| crystal | symmetry | method | remark | highest zone-center phonon frequency [cm⁻¹] |
|---|---|---|---|---|
| PbGe2SiO8 | C2 | MACE-MPA-0 (machine-learned potential) | without LO-TO splitting | 983 |